DFT results

## Ca2CdO3 (space group Immm)
PBEsol results
frequency of the lowest Γ-point optical mode (negative values denote imaginary frequencies): 117.0 cm^-1
average ε∞: 4.528
direction-averaged n(0): 2.128

## VMo2Si3C6 (space group P3m1)
MACE-MPA-0 (machine-learned potential) results
frequency of the lowest Γ-point optical mode (negative values denote imaginary frequencies): -55.71 cm^-1

## TlNiGaF6 (space group P312)
CHGNet 0.3.0 (machine-learned potential) results
frequency of the lowest Γ-point optical mode (negative values denote imaginary frequencies): 19.61 cm^-1

## Cd2Pb (space group Fm-3m)
PET-OMat-S (machine-learned potential) results
frequency of the lowest Γ-point optical mode (negative values denote imaginary frequencies): 55.93 cm^-1

## Co2AlPb2 (space group P-3m1)
LDA results
frequency of the lowest Γ-point optical mode (negative values denote imaginary frequencies): 64.52 cm^-1

## MgAl2TiO6 (space group P-3m1)
rigid-ion Morse (force field) results
frequency of the lowest Γ-point optical mode (negative values denote imaginary frequencies): 99.29 cm^-1

## Ni2Pt7 (space group Fmmm)
PBEsol results
frequency of the lowest Γ-point optical mode (negative values denote imaginary frequencies): 86.30 cm^-1

## LaPt4AuGa2 (space group R-3m)
PET-OMat-S (machine-learned potential) results
frequency of the lowest Γ-point optical mode (negative values denote imaginary frequencies): 52.15 cm^-1